First-principles data

[HSE12s] molybdenum mononitride [P6₃/mmc, hexagonal], +1% [0001] uniaxial strain, lateral dimensions fixed: theoretical band-gap energy = 0.00 eV; vs expt.: unstrained MoN (hexagonal, ordered, P63mc): band gap = 0 eV (a metal, no gap)